First-principles data

Crystal	Symmetry	System	Method	Remark	Highest zone-center phonon frequency [cm-1]
hexagonal ordered CdS0.5Se0.5	P-6m2, hexagonal	+2.4% biaxial strain in the (0001) plane, other dimensions held	SevenNet-0 (machine-learned potential)	without LO-TO splitting	202
rhombohedral B2NP	R3m, rhombohedral	-1% biaxial strain in the (0001) plane	GGA-PBE	without LO-TO splitting	983
K2BiNbO6	Fm-3m	-	GGA-PBE	without LO-TO splitting	762
tetragonal SnFCl	P4/nmm, tetragonal	on the lattice of PbFCl	GGA-PBEsol	without LO-TO splitting	273